Simulation summary

| compound | system | method | remark | result |
|---|---|---|---|---|
| In-Ga-Zn oxide (amorphous, 4:1:1 metal atomic ratio) | O atom (bonded to 3 In and 1 Ga; 2.27 Å from the defect) at an O vacancy (charge +2; the missing O was bonded to 2 In and 1 Ga; nearest metals In at 2.0 Å, Ga at 2.1 Å, In at 2.7 Å, Zn at 3.1 Å and Ga at 3.1 Å) | HSE06 on r2SCAN geometries | such values missed their lab check; a learned potential made the glass | ¹⁷O C_Q 2.95 MHz |
| amorphous indium-zinc oxide (5:1 In:Zn) | O atom (bonded to 3 In; to 4 In without the defect; 3.80 Å from the defect) at an O vacancy holding two H (charge +2; as one H on metal and a hydroxyl; the missing O was bonded to 3 In; nearest metals In at 2.0 Å, In at 2.3 Å, In at 2.7 Å, Zn at 2.8 Å and In at 3.5 Å) | HSE06 on r2SCAN geometries | such values missed their lab check; a learned potential made the glass | ¹⁷O C_Q 2.85 MHz |
| amorphous indium-zinc oxide (2:1 In:Zn) | O atom (bonded to 2 In and 1 Zn; to 2 In and 2 Zn without the defect; 3.06 Å from the defect) at an O vacancy holding one H (charge +1; as H on metal; the missing O was bonded to 3 In and 1 Zn; nearest metals In at 1.9 Å, In at 2.3 Å, In at 2.3 Å, Zn at 2.7 Å and In at 3.3 Å) | r2SCAN | such values missed their lab check; a learned potential made the glass | ¹⁷O C_Q 5.36 MHz; electric-field-gradient (EFG) asymmetry η 0.86 |
| glassy InGaZnO4 | O atom (bonded to 2 In and 1 Ga; 2.90 Å from the defect) at an O vacancy (charge +2; the missing O was bonded to 1 In, 1 Ga and 2 Zn; nearest metals Zn at 1.9 Å, Ga at 2.0 Å, Zn at 2.4 Å, In at 2.5 Å and Ga at 3.2 Å) | r2SCAN | such values missed their lab check; a learned potential made the glass | ¹⁷O C_Q 6.02 MHz; electric-field-gradient (EFG) asymmetry η 0.35 |
| amorphous indium-gallium oxide (2:1 In:Ga) | O atom (bonded to 3 In and 1 Ga at 1.92 to 2.29 Å), defect-free, quenched sample 5 | r2SCAN | such values missed their lab check; a learned potential made the glass | ¹⁷O C_Q -2.98 MHz; electric-field-gradient (EFG) asymmetry η 0.80 |
| In-Ga-Zn oxide (amorphous, 1:4:1 metal atomic ratio) | O atom (bonded to 3 Ga; 2.60 Å from the defect) at interstitial H (charge +1; as a hydroxyl; nearest metals Ga at 2.5 Å, Ga at 2.6 Å, Ga at 2.6 Å, Ga at 3.1 Å and Ga at 3.2 Å) | r2SCAN | such values missed their lab check; a learned potential made the glass | ¹⁷O C_Q 6.30 MHz; electric-field-gradient (EFG) asymmetry η 0.12 |
| amorphous gallium-zinc oxide (5:1 Ga:Zn) | O atom (bonded to 3 Ga; 3.56 Å from the defect) at an O vacancy holding two H (charge +2; as one H on metal and a hydroxyl; the missing O was bonded to 3 Ga; nearest metals Ga at 1.8 Å, Ga at 1.8 Å, Ga at 2.5 Å, Ga at 3.3 Å and Ga at 3.4 Å) | HSE06 on r2SCAN geometries | such values missed their lab check; a learned potential made the glass | ¹⁷O C_Q 4.53 MHz |
| amorphous indium-zinc oxide (1:5 In:Zn) | O atom (bonded to 4 Zn; 2.69 Å from the defect) at interstitial H (charge +1; as a hydroxyl; nearest metals Zn at 2.4 Å, Zn at 2.5 Å, Zn at 2.5 Å, Zn at 2.6 Å and Zn at 2.6 Å) | LAK on r2SCAN geometries | such values missed their lab check; a learned potential made the glass; includes a lasting rearrangement of the glass | ¹⁷O C_Q -1.49 MHz |
| In-Ga-Zn oxide (amorphous, 3:1:1 metal atomic ratio) | O atom (bonded to 3 In at 2.01 to 2.15 Å), defect-free, quenched sample 5 | HSE06 on r2SCAN geometries | such values missed their lab check; a learned potential made the glass | ¹⁷O C_Q 4.98 MHz |
| amorphous gallium-zinc oxide (2:1 Ga:Zn) | O atom (bonded to 3 Ga; 2.47 Å from the defect) at an O vacancy (charge 0; the missing O was bonded to 2 Ga and 2 Zn; nearest metals Zn at 1.6 Å, Zn at 1.6 Å, Ga at 1.9 Å, Ga at 2.5 Å and Ga at 3.5 Å) | r2SCAN | such values missed their lab check; a learned potential made the glass | ¹⁷O C_Q 4.25 MHz; electric-field-gradient (EFG) asymmetry η 0.28 |
| In-Ga-Zn oxide (amorphous, 3:2:1 metal atomic ratio) | O atom (bonded to 2 In and 2 Zn; 3.38 Å from the defect) at interstitial H (charge -1; as H on metal; nearest metals Ga at 1.6 Å, Ga at 2.9 Å, In at 3.0 Å, Zn at 3.5 Å and Ga at 3.5 Å) | HSE06 on r2SCAN geometries | such values missed their lab check; a learned potential made the glass; usually not the lowest form at this charge | ¹⁷O C_Q 2.93 MHz |
| amorphous gallium-zinc oxide (1:2 Ga:Zn) | O atom (bonded to 3 Zn; to 1 Ga and 2 Zn without the defect; 1.46 Å from the defect) at interstitial H (charge -1; as a hydroxyl; nearest metals Ga at 2.4 Å, Zn at 2.5 Å, Zn at 2.5 Å, Zn at 2.7 Å and Zn at 2.7 Å) | HSE06 on r2SCAN geometries | such values missed their lab check; a learned potential made the glass; metals trap two of the electrons, and in HSE06 such forms are almost never as stable as charge +1; includes a lasting rearrangement of the glass | ¹⁷O C_Q -3.22 MHz |
| amorphous indium-gallium oxide (1:2 In:Ga) | O atom (bonded to 2 In and 2 Ga; to 2 In and 1 Ga without the defect; 2.38 Å from the defect) at an O vacancy holding one H (charge -1; as H on metal; the missing O was bonded to 1 In and 2 Ga; nearest metals Ga at 1.5 Å, In at 1.6 Å, Ga at 2.3 Å, Ga at 3.3 Å and In at 3.4 Å) | LAK on r2SCAN geometries | such values missed their lab check; a learned potential made the glass; metals trap two of the electrons, and in HSE06 such forms are almost never as stable as charge +1 | ¹⁷O C_Q -2.65 MHz |
| amorphous gallium-zinc oxide (1:1 Ga:Zn) | O atom (bonded to 1 Ga and 2 Zn; 2.86 Å from the defect) at interstitial H (charge -1; as H on metal; nearest metals Ga at 1.6 Å, Zn at 1.7 Å, Zn at 2.7 Å, Ga at 2.7 Å and Ga at 3.2 Å) | LAK on r2SCAN geometries | such values missed their lab check; a learned potential made the glass; usually not the lowest form at this charge; includes a lasting rearrangement of the glass | ¹⁷O C_Q 4.38 MHz |
| glassy In2O3 | O atom (bonded to 4 In; 2.83 Å from the defect) at interstitial H (charge -1; as a hydroxyl; nearest metals In at 2.6 Å, In at 2.7 Å, In at 2.9 Å, In at 3.2 Å and In at 3.2 Å) | LAK on r2SCAN geometries | such values missed their lab check; a learned potential made the glass; metals trap two of the electrons, and in HSE06 such forms are almost never as stable as charge +1; includes a lasting rearrangement of the glass | ¹⁷O C_Q 2.95 MHz |
| In-Ga-Zn oxide (amorphous, 2:3:1 metal atomic ratio) | O atom (bonded to 1 In, 1 Ga and 1 Zn at 1.84 to 2.08 Å), defect-free, quenched sample 4 | r2SCAN | such values missed their lab check; a learned potential made the glass | ¹⁷O C_Q 3.77 MHz; electric-field-gradient (EFG) asymmetry η 0.42 |